r²SCAN gives IrZnGa4 (I4/mcm) a NN Ir–Zn separation of 2.47 angstrom and a NN Ir–Ga separation of 2.63 angstrom.
r²SCAN+U shifted to the HSE06 gap predicts that the yttrium chromium tungsten oxide YCrWO6 (No. 163) has a direct absorption edge (α = 1 μm⁻¹) of 3.92 eV, a calculated absorption edge offset above Eg of 0.20 eV, a direct absorption edge (α = 10 μm⁻¹) of 4.07 eV, an absorption coefficient at 589 nm from direct transitions of 0.00 per μm and a photovoltaic efficiency limit of a 0.5 μm film from direct optical transitions of 0.1 %.